DFT results

| crystal | symmetry | system | method | remark | result | observed |
|---|---|---|---|---|---|---|
| Ga2InP3 | C222_1, no. 20 | - | r²SCAN | doubtful: it includes the strain energy of another functional's geometry | formation energy -0.45 eV per atom | - |
| Ta3Mo3C2N | P3 | - | PBEsol | - | formation energy -0.55 eV per atom | - |
| CdSe2Sn | P4/nmm, no. 129 | - | r²SCAN | - | DOS within ~0.2 eV of E_F 0.215 states/eV per atom | - |
| scheelite-type hafnium germanate | - | -1.5% uniaxial strain along [100] | GLLB-SC | - | harmonic average of the effective mass of holes over crystal directions 1.483 m₀ | - |
| GeSi | P6_3mc, no. 186 | -4.5% biaxial strain in the (11-20) plane | GFN1-xTB (tight binding) | - | lowest ω_opt(Γ) (< 0 if imaginary) 42.36 cm-1 | - |
| Sc2InN3 | P-3m1 | - | PBE | - | Hill-averaged shear modulus G_H 114.6 GPa; Young's modulus (Voigt–Reuss–Hill average) 285.2 GPa; C11 372.8 GPa; C12 103.3 GPa; C13 89.54 GPa | - |
| CrMoO6 | P42_12, no. 90 | - | LDA | - | cell volume per atom 12.4 Å³ per atom | - |
| CaSi2Zr | Amm2, no. 38 | - | PBEsol | - | Fermi-level density of states 0.473 states/eV per atom; mean magnitude of the group velocity on the Fermi surface 4.101 10⁵ m/s | - |
| WSeS (tungsten sulfoselenide) | - | two-dimensional structure, +1.5% uniaxial strain along a shortest lattice vector | LAK | - | conduction-band effective mass 0.31 m₀ | - |
| high quartz (silicon dioxide) | - | -3% biaxial strain in the (11-20) plane | PET-OMAD-S (machine-learned potential) | - | total energy per atom referenced to zero strain 15.10 meV per atom; mean biaxial stress (tension positive) -5.750 GPa | - |
| AlGaN2 | Pna2_1, no. 33 | - | PBEsol | - | computed direct band gap 3.010 eV | - |
| PbTe (lead(II) telluride) | P6_3/mmc, no. 194 | - | B3LYP | - | computed direct band gap 1.986 eV | PbTe (rocksalt, Fm-3m): smallest direct gap 0.32 eV (300 K) |
| C3Hf2Ti | P-3m1, no. 164 | - | PBEsol | - | formation energy -0.96 eV per atom | - |
| Ag6CSe | P-6m2, no. 187 | - | PBE | doubtful: it includes the strain energy of another functional's geometry | formation energy 0.66 eV per atom | - |
| Ruddlesden-Popper Sr2SnO4 | I4/mmm | - | PBEsol | - | cell volume per atom 14.8 Å³ per atom | - |
| HfN3NbZr | P3m1, no. 156 | - | PBE | - | DOS within ~0.2 eV of E_F 0.354 states/eV per atom | - |